Computed values

We ran r2SCAN+D4 on Sr substituting for K (site 1 of 2) in RbK2BiI6 in R3 (1 in 8) (remark: doubtful: it includes the strain energy of another functional's geometry) and found that its substitution energy E_sub is -0.27 eV.